We ran RPBE + harmonic transition-state theory on rescaled r2SCAN geometries and vibrations on fluorine diffusing interstitially in titanium silicide (TiSi) in Pnma (in the fastest direction, along [010], under 1 bar each of HF and H2, as if the solution stayed dilute and no compound formed) (remark: not checked against measurements) and found that its common logarithm of the permeability coefficient in atoms per metre per second at 100 °C is -27.1, its common logarithm of the permeability coefficient in atoms per metre per second at 400 °C is -7.3 and its common logarithm of the permeability coefficient in atoms per metre per second at 800 °C is 2.0.
We ran DFT-PBEsol on the Y-Ag-Ga compound Y₃Ag₃Ga₈ in Immm (r2SCAN structure, axes a < b < c) and found that its product of bulk resistivity and electron mean free path for current along a, with constant mean free path is 27.5 ×10⁻¹⁶ Ω m², its product of bulk resistivity and electron mean free path for current along b, with constant mean free path is 46.6 ×10⁻¹⁶ Ω m², its ρ₀λ product along c (constant mean free path approximation) is 29.2 ×10⁻¹⁶ Ω m² and its ρ×λ figure of merit (constant mean free path, from the isotropic average of the conductivity tensor) is 32.6 ×10⁻¹⁶ Ω m².
When manganese diffusing interstitially in aluminum nitride (AlN) (path: the lowest for long-range travel within one plane, charge +2) is calculated with DFT-r2SCAN (remark: the supercell may bias an open shell's anisotropy; not checked against measurements), the lowest eigenvalue of the saddle-point elastic dipole tensor relative to the orientation-averaged ground state (positive for lattice expansion) is -1.5 eV, the ΔP2 (ΔP1 ≤ ΔP2 ≤ ΔP3), principal values of the saddle-point elastic dipole minus the orientation-averaged ground-state dipole, positive = expansive is -1.1 eV and the largest principal value of the saddle-point elastic dipole tensor relative to the orientationally averaged ground-state dipole tensor (positive for lattice expansion) is 10.3 eV.
When the gas-phase dissociation GeCl3(dmae)⁺ (rearranged) → GeCl2(dmae) + Cl⁺ (dmae: 2-dimethylaminoethoxo) is calculated with ωB97M-V//ωB97X-D3(BJ) (remark: not checked against measurements), the reaction energy for dissociation at 0 K is 8.76 eV.
We ran RPBE on r2SCAN+rVV10 geometries on a single Pd adatom on suspended single-layer 1H-MoS₂ containing one S vacancy in its upper face, at 4% biaxial tension (remark: the same calculation in r2SCAN+rVV10 missed its lab check) and found that its E_ads at the most favorable site, referenced to the isolated atom, positive for binding is 3.53 eV, its relative energy of the permeation transition state (reference: isolated atom) is 0.55 eV, its energy at the most stable site relative to an adatom on the pristine sheet is -1.76 eV and its energy of the penetration transition state referenced to the adatom on the pristine sheet is 2.31 eV.
When AlH₂I on the (111) surface of copper is calculated with detailed balance with unit sticking on r2SCAN+rVV10//rev-vdW-DF2 (remark: the same calculation in rev-vdW-DF2 missed its lab check on binding energies), the log10 of the rate constant for desorption in s⁻¹ at 200 °C is -8.9, the log10 of the rate constant for desorption in s⁻¹ at 300 °C is -4.5 and the log10 of the rate constant for desorption in s⁻¹ at 400 °C is -1.5.
When a Cl atom (bonded to Si, and to Zn of the surface) of intact adsorbed Si2Cl6 on amorphous InGaZnO4 with 6.9 OH per nm² (coverage 0.86 per nm²) is calculated with HSE06 ΔSCF on r2SCAN+rVV10 geometries (remark: not checked against measurements; one small patch, and a learned potential made the glass; the surface is metastable, as it has a lower form; at best metastable, as a reacted form is lower; a bond of the surface opens), the Cl 2p3/2 BE shift (reference: Cl attached to Si in Si₂Cl₆ vapor) is -2.73 eV.
When one Ne atom on free-standing monolayer h-BN with a four-atom hole (one N and its three neighbours) whose 6 rim atoms each carry one H is calculated with r2SCAN+rVV10, the ZPE correction to the energy of the transition state for passing through, relative to the free gas is 0.031 eV.
When the etch step (*Si)SiH2Cl → *SiH + SiHCl(g) (SiHCl leaving) on Si(111), with one H on each top Si atom (1.15 nm² cell) is calculated with RPBE//r2SCAN+rVV10 (remark: r2SCAN+rVV10 missed its lab check on desorption), the overall reaction energy to the desorbed products is 1.81 eV.
When atomic H adsorbed on bare bixbyite Y2O3(111) (coverage 0.52 per nm²) is calculated with rev-vdW-DF2//r2SCAN+rVV10 (remark: not checked against measurements), the adsorption energy (negative if bound) is -2.05 eV and the energy of adsorption from half an isolated H₂ molecule is 0.38 eV.
We ran transition-state theory on r2SCAN+rVV10 on the reaction CHO2* + H2 → HCOOH + H* at a full inhibitor layer of HCOOH (bound by HCOOH + NH2* → CHO2* + NH3; 4.3 per nm²) on amorphous Si3N4 with 4.3 NH2 and 4.3 NH per nm² (1.16 nm² cell, gas at 10 Pa) (remark: this method missed its lab check on layers' densities and losses; its edge-sharing tetrahedra may be unusually reactive; one patch of a glass that a learned potential made; the slab has a lower form) and found that its Arrhenius parameter Ea for the rate constant from the adsorbed state at 250 °C is 1.97 eV, its log10(ν / s⁻¹) of the reaction out of the adsorbed state at 250 °C is 10.4, its log10 k_fwd (k_fwd in s⁻¹, adsorbed reactant) at 250 °C is -8.6, its log10(k_−1/s⁻¹) for the reverse step at 250 °C is 3.1 and its log10 of the fraction of impinging molecules that react at 250 °C is -21.6.
When gaseous Mg(allyl) (name: (allyl)magnesium) is calculated with ωB97X-D3(BJ), the zero-point vibrational energy is 1.864 eV.